Computed values

At the BEEF-vdW on rev-vdW-DF2 geometries level, an ordered monolayer of the amine C8H19N (R-NH2 → RNH2*, R = octyl) on HfO$_2$($\bar{1}$11) (monoclinic, clean surface) (remark: this kind of calculation missed its lab check) shows a grafting density that minimizes the energy per molecule (candidates 2.29 and 4.58) of 2.29 molecules/nm².
According to ωB97M-V//ωB97X-D3(BJ), the gas-phase dissociation BCl2(NEtMe)⁻ → BCl2⁻ + NEtMe (remark: not checked against measurements; the ion is at best metastable; a dipole-bound anion wouldn't show in this basis) has a D(0 K) of 3.22 eV.